Calculated properties

According to HSE06, a H–F defect pair (H_i–F_O) in rock salt MgO (charge +1, spin 1/2, about C3v symmetry, nucleus: Mg with 1 H at 2.00 Å and 6 O at 2.08 to 2.16 Å, 2.0 Å from the atom with the most spin) (remark: this charge is never the stable one) has a ²⁵Mg quadrupolar coupling constant C_Q of 0.48 MHz, a ∫(ρ↑ − ρ↓) dV over the atom's Voronoi cell of -0.006 electrons, a net s-electron spin within the atom's projector augmented-wave sphere of -0.001 electrons and a PAW-sphere p spin population of the atom of -0.002 electrons.